DFT results

formula	symmetry	method	result
BaCdPF	P4/nmm	DFT (r2SCAN)	density 5.53 g/cm³; energy above competing phases -8 meV/atom; cohesive energy 3.89 eV/atom
Ti$_3$V$_2$Mn$_3$	Immm	DFT (r2SCAN)	largest atomic moment 1.73 μB; magnetisation 0.00 T; size of the spin polarisation at Fermi level 0.00 %
ThTi$_2$O$_6$ (thorium titanate)	C2/c	HSE06, of the electrons alone, at long wavelengths	birefringence 0.188; refractive index 2.188
Cu$_2$ZnSiTeSe$_3$	Cm	hybrid DFT (HSE06)	calculated least direct gap 1.34 eV